[r2SCAN+rVV10] a-SiO2 surface at a coverage of 4.1 OH/nm², band of the antisymmetric C-H stretch of CH3 bonded to O (2 modes per cell) at the reacting site after the step O-H* + SiMe3(OMe) → O-SiMe2(OMe)* + CH4, lateral cell size 1.5 nm² (remark: such values missed their lab check in r2SCAN+rVV10; one small patch, and a learned potential made the glass; the product may have lower forms): harmonic vibrational frequency (intensity-weighted average) = 3102 cm^-1, Morse estimate of the anharmonic vibrational wave number = 2974 cm^-1, harmonic vibrational frequency upon H-to-D isotopic substitution = 2303 cm^-1